DFT results

Crystal; Case; Method; Remark; Highest occupied energy level vs. that of the ferroelectric Pca2_1 film, aligned on the anions [eV]; Conduction band minimum relative to that of the polar Pca21 film (aligned at the anions) [eV]
polar orthorhombic (Pca21) ZrO2 with La on 6.25% of the cation sites and Nb on 6.25% of the cation sites; clamped to the polar phase's (001) plane at -2% biaxial strain, in its own lowest orientation, one quasi-random Zr28La2Nb2O64 cell; HSE06 on r²SCAN+rVV10 geometries; not checked against measurements; -0.05; -0.06
polar orthorhombic (Pca21) ZrO2 with Er on 6.25% of the cation sites and compensating vacancies on 1.56% of the O sites; clamped to the polar phase's (111) plane at -2% biaxial strain, in its own lowest orientation, one quasi-random Zr30Er2O63 cell; HSE06 on r²SCAN+rVV10 geometries; "not checked against measurements; 4f levels left out"; 0.00; 0.00
antipolar orthorhombic (Pbca) Hf0.5Zr0.5O2 with Ce on 12.5% of the cation sites; clamped to the polar phase's (001) plane at 0% biaxial strain, in its own lowest orientation, one quasi-random Hf14Zr14Ce4O64 cell; HSE06 on r²SCAN+rVV10 geometries; not checked against measurements; -0.11; 0.01
antipolar orthorhombic (Pbca) HfO2 doped with 3.12 cat.% Sr, charge-compensated by oxygen vacancies on 1.56% of the O sites; clamped to the polar phase's (001) plane at +2% biaxial strain, in its own lowest orientation, one quasi-random Hf31SrO63 cell; HSE06 on r²SCAN+rVV10 geometries; not checked against measurements; -0.13; 0.57
polar orthorhombic (Pca21) Hf0.5Zr0.5O2 with Gd on 6.25% of the cation sites and compensating vacancies on 1.56% of the O sites; clamped to the polar phase's (001) plane at +2% biaxial strain, in its own lowest orientation, one quasi-random Hf15Zr15Gd2O63 cell; HSE06 on r²SCAN+rVV10 geometries; "not checked against measurements; 4f levels left out"; -0.02; 0.05
antipolar orthorhombic (Pbca) ZrO2 with Gd on 12.5% of the cation sites and compensating vacancies on 3.12% of the O sites; clamped to the polar phase's (001) plane at 0% biaxial strain, in its own lowest orientation, one quasi-random Zr28Gd4O62 cell; HSE06 on r²SCAN+rVV10 geometries; "not checked against measurements; a more distorted form of the stress-free polar phase is lower; 4f levels left out"; -0.06; 0.12
ZrO2 in the polar orthorhombic Pca2_1 phase; clamped to the polar phase's (101) plane at +2% biaxial strain, in its own lowest orientation; HSE06 on r²SCAN+rVV10 geometries; not checked against measurements; 0.00; 0.00
Hf0.5Zr0.5O2 in the tetragonal P42/nmc structure with Ga replacing 12.5% of the cations, charge-balanced by vacancies on 3.12% of the O sites; clamped to the polar phase's (001) plane at 0% biaxial strain, in its own lowest orientation, one quasi-random Hf14Zr14Ga4O62 cell; HSE06 on r²SCAN+rVV10 geometries; "not checked against measurements; the tetragonal cell is distorted, and is tetragonal only on average"; -0.06; -0.10